When Cu4CdSn3Bi4 in P-43m is calculated with MACE-MPA-0 (machine-learned potential), the volume is 24.7 A^3/atom.
We ran r²SCAN+D3(BJ) on Hf3Pt2Se10 in C2/m and found that its volume is 24.1 A^3/atom.